First-principles data

- Ag3 Br2 F6 Ni1 (C2/m, monoclinic): r²SCAN+U net magnetic moment 0.00 μB/atom
- ordered Na0.5Li1.5Si3 (Pnma, orthorhombic): DFT (r2SCAN) bulk over shear modulus 1.23, longitudinal sound speed 7.45 km/s, transverse sound speed 4.66 km/s, mean sound speed 5.13 km/s, Debye temperature 589 K, minimum lattice thermal conductivity 1.4 W/(m K)
- Na2 Po3 U1 (C2/m, monoclinic): r²SCAN+rVV10 volume 34.2 Å³/atom
- Mo1 Ti1 Zn2 (P4/mmm, tetragonal): DFT (r2SCAN) mean Bader basin volume (Ti) 10.3 Å³, mean Bader basin volume (Mo) 18.4 Å³, mean Bader basin volume (Zn) 14.9 Å³
- L21 Ni2HfAl: DFT (r2SCAN) bulk modulus 174 GPa
- NaPbErCl6 (P-31c): r²SCAN+rVV10 volume 27.8 Å³/atom
- BaMg(CO3)2 (barium magnesium carbonate) (R-3, rhombohedral): DFT (r2SCAN) calculated band gap 4.95 eV
- Na3Sr2TaS6 (C2/m): DFT (r2SCAN) field gradient Vzz (Sr) 2.67 ×10²¹ V/m², field gradient's asymmetry (Sr) 0.29, quadrupole coupling size (Sr) 19.7 MHz, highest NQR line (Sr) 3.26 MHz, field gradient Vzz (Ta) -6.89 ×10²¹ V/m², field gradient's asymmetry (Ta) 0.46
- double perovskite Sr2MnUO6: r²SCAN+U volume 14.3 Å³/atom
- MgSO3 (R-3): DFT (r2SCAN) formation energy -2.02 eV/atom; vs lab value: MgSO3 (phase not stated): formation enthalpy -241 kcal/mol (298 K)
- O7 Ti6 (P-1, triclinic): r²SCAN+U states at the Fermi level per eV per atom of its element (Ti 3d) 0.39, states at the Fermi level per eV per atom of its element (O 2p) 0.042
- Au1 Ba1 Ga2 Pd1 (P4/nmm, tetragonal): DFT (r2SCAN) unscreened plasma energy of free electrons 4.37 eV, least unscreened plasma energy over polarisations 3.35 eV, lowest plasmon 10.78 eV, plasmonic quality −ε1/ε2 at 633 nm 0.98, sunlight absorbed by an opaque piece 31 %, daylight through a 10 nm film 32 %
- Al1 Cu2 Ga2 Sr1 (Cmcm, orthorhombic): DFT (r2SCAN) states at the Fermi level per eV per atom of its element (Sr 4d) 0.29, states at the Fermi level per eV per atom of its element (Cu 3d) 0.064, states at the Fermi level per eV per atom of its element (Ga 4s) 0.019, states at the Fermi level per eV per atom of its element (Ga 4p) 0.25, states at the Fermi level per eV per atom of its element (Al 3p) 0.12
- FrCuThS3 (Cmcm): r²SCAN+rVV10 electron mass (along a) 0.54 m_e, electron mass (along c) 1.7 m_e, electron mass (along b) 1.7 m_e
- Tl3Nd2DyTe6 (C2/m): r²SCAN+rVV10 formation energy -1.25 eV/atom
- La1 Ni2 Sc1 (R-3m, rhombohedral): DFT (r2SCAN) formation energy -0.27 eV/atom
- CoFeV4O12 (P1): r²SCAN+U mean Bader basin volume (Co) 9.2 Å³, mean Bader basin volume (Fe) 9.3 Å³, mean Bader basin volume (V) 7.4 Å³, mean Bader basin volume (O) 15.9 Å³
- Sr2Rh4AgSn3 (P-4m2): DFT (r2SCAN) electrons per atom (filled shells, Sn 5p) 2.8, band centre from the Fermi level (filled shells, Sn 5p) -3.01 eV
- ordered HgI0.5Br0.5 (I4mm, tetragonal): r²SCAN+rVV10 mean electron effective mass 0.27 m_e
- Cl6 Hg1 Na2 Tl1 (R3, rhombohedral): r²SCAN+rVV10 mean Bader basin volume (Na) 9.3 Å³, mean Bader basin volume (Tl) 23.2 Å³, mean Bader basin volume (Hg) 20.1 Å³, mean Bader basin volume (Cl) 32.5 Å³
- As1 Bi3 Te3 (P21/m, monoclinic): r²SCAN+rVV10 electron mass (along b) 0.12 m_e, electron mass (at 24° from [101]) 0.20 m_e, electron mass (at 6° from [10−1]) 0.26 m_e
- Al2 O9 Rb2 V2 (P-1, triclinic): DFT (r2SCAN) electron density of states mass 11 m_e, effective density of conduction states at 300 K 9e+20 per cm³, distance to the next conduction band 0.10 eV, hole mass 10 m_e, hole density of states mass 12 m_e, effective density of valence states at 300 K 1e+21 per cm³
- Ag1 Ge2 Hf1 (P4/nmm, tetragonal): DFT (r2SCAN) states at Fermi level with spin-orbit coupling 0.37 per eV per atom
- Al5 Co1 Fe4 (P4/mmm, tetragonal): DFT (r2SCAN) (remark: metallic, and in good metals electrons carry most of the heat) bulk over shear modulus 1.48, longitudinal sound speed 6.98 km/s, transverse sound speed 4.17 km/s, mean sound speed 4.61 km/s, Debye temperature 595 K, minimum lattice thermal conductivity 1.6 W/(m K)